{"formula": "LiYTe₂", "sg": "P-3m1, No. 164", "xc": "MACE-MPA-0 (machine-learned potential)", "volume per atom [Å3/atom]": 28.9}
{"formula": "MoWSi₂C₄", "sg": "P3m1, No. 156", "xc": "RPA@r2SCAN", "formation energy per atom [eV atom⁻¹]": 0.21}